According to RPBE//rev-vdW-DF2, the reaction AlH2(CH3CH(CH3)O)* → AlH2* + CH3CH(CH3)O* on Al-terminated γ-TiAl(110) has an activation energy from the adsorbed reactant of 0.67 eV and an apparent activation energy relative to the gas-phase reactant of -0.94 eV.